Calculated properties

- Pt₄RhTa₅ (#123), neutral Va_Pt center (site 2 of 2), 40-atom host supercell: r2SCAN mean outward relaxation of the nearest neighbours around the defect -0.015 Å, largest displacement of a host atom 0.058 Å
- AlZr₃C (#63), Na_Zr center (15-fold site), 1 of 18 replaced: HSE06 energy of substitution 3.47 eV